{"compound": "BiAl2SbO8", "space_group": "No. 65", "method": "DFT (LDA)", "remark": "doubtful", "static relative permittivity": 13.1}
{"compound": "Hg3MgSeTe2S", "space_group": "No. 6", "method": "DFT-r2SCAN", "mean distance between the mercury site and the 4 closest atoms [Å]": 2.734}
{"compound": "YAu2Cd", "space_group": "Fm-3m", "method": "HSE12s", "calculated band gap [eV]": 0.00}
{"compound": "SnPb2MgTe2S2", "space_group": "No. 10", "method": "DFT-HSE06", "remark": "doubtful: the cell and its end members may not have kept one structure", "formation energy referenced to the P2/m phases of MgPb2SnTe4 and MgPb2SnS4 [meV atom⁻¹]": 87.91}